Simulation summary

Si₃N₄, primary knock-on nitrogen atom, beta-Si₃N₄ lattice, 182 atoms, 0 K, site with 3 Si nearest neighbours and on no triad axis, [-0.03 -0.1 0.13 1] knock-on at 60° to an outgoing bond vector, extrapolating to pass 0.3 Å from a Si site after 3.4 Å, single run at recoil energy 56.3 eV by r2SCAN molecular dynamics => time of maximum E_pot 62.6 fs, distance of the primary knock-on atom (PKA) from its initial position when the potential energy is highest 3.23 angstrom, minimum N–N pair separation r_min attained in the simulation box 1.42 angstrom, shortest N-Si interatomic distance in the supercell during the trajectory 1.03 angstrom, minimum Si–Si pair separation r_min attained in the simulation box 1.74 angstrom
SiO2, recoiling O atom, α-quartz structure, bonded to 2 Si, 180-atom cell at 0 K, kicked along [-0.78 1 -0.22 -0.16], 89° from pointing at a bonded neighbour, on a line that passes 0.8 Å from the O atom 3.5 Å ahead, one trajectory after a recoil of 13.1 eV by r2SCAN molecular dynamics => time of maximum E_pot 64.8 fs, distance of the primary knock-on atom (PKA) from its initial position when the potential energy is highest 2.68 angstrom, minimum O–O pair separation r_min attained in the simulation box 1.39 angstrom, shortest O-Si interatomic distance in the supercell during the trajectory 1.53 angstrom, minimum Si–Si pair separation r_min attained in the simulation box 2.34 angstrom